First-principles data

Task: estimate the PBEsol on HSE06 geometries result for a Bi_Si-V_Si pair in Si (charge -1, spin 1, about C3v symmetry, nucleus: Si with 4 Si at 2.36 to 2.37 Å, 2.36 Å from the atom with the most spin, mean of 6 alike) (remark: the isotropic part lacks core polarization).
Answer: isotropic hyperfine constant a(²⁹Si) -3.98 MHz and ²⁹Si anisotropic HFCC A_aniso (A∥ = A_iso + 2A_aniso) -1.92 MHz